Simulation summary

[r²SCAN] Ba5SnIr4O18 [P1]: incompressibility = 53 GPa
[r²SCAN] Ni7Si3 [C2/m], B_i defect: effective volume of one added boron atom = 9.7 Å^3, ΔM_tot of the cell on adding one B atom = 0.00 Bohr magnetons
[r²SCAN] K3Ho(PO4)2 [P21/m]: Wulff shape elongation = 1.15, flatness of the Wulff polyhedron = 1.45, area fraction of the dominant facet family in the Wulff shape = 44 %, area-weighted mean surface energy from the Wulff construction = 0.53 J/m2, formation energy of a 5 nm nanoparticle = -2.771 eV per atom, ECS sphericity = 0.852
[HSE] Zn2Ta2O7 [C2/m]: calculated direct gap E_g^dir = 5.28 eV
[GGA-PBEsol] VCr2AlB4 [Pmmm]: total magnetic moment per atom = 0.00 μB/atom
[r²SCAN] monoclinic SrCrO4: ρ_calc = 3.94 g/cm3, energy above the lowest-energy combination of other phases = -164 meV per atom, cohesive energy = 5.33 eV per atom; vs lab value: density = 3.895 g/cm³ (monoclinic, 288 K)
[r²SCAN] CaGdZn4 (031) [Imm2]: surface formation energy = 1.08 J/m2
[r2SCAN for the defects, against the other code's G0W0 band edges] β-Ga2O3: n-type Fermi-level limit below the G₀W₀ conduction band edge = -0.74 eV
[r²SCAN] Nd2MgZrO6 [P21/c], (010) surface: surface formation energy = 1.38 J/m2
[the study of a molecule's splitting in DFT (r2SCAN, on a path from the gas that only a learned potential relaxed)] La3ZnO [Imma], (101) surface (remark: on the La side of (101)): r2SCAN E_act for surface dissociation of H2 (gas-phase initial state) = 0 eV
[r2SCAN+rVV10] TlZnAsO4 [P21]: E_f = -1.45 eV per atom
[r²SCAN] Ti4MnBi2 [I4/mcm], no spin: mean atomic volume = 19.6 Å³/atom
[r2SCAN+U+rVV10] KGdCuO3 [P2_1/m]: highest magnetic moment on any atom = 6.84 Bohr magnetons, net magnetization = 0.00 T, energy change from FM to the most stable non-FM ordering = -6 meV per magnetic atom
[r²SCAN] Fe8Co [I4/mmm], (301) surface: surface formation energy = 2.58 J/m2
[r2SCAN+U+rVV10] YMoO3 [Pnma], (010) surface (remark: may be polar): surface formation energy = 2.13 J/m2
[r²SCAN] Cu2MgO4 [I4_1/a]: shear modulus = 71 GPa, Young modulus = 184 GPa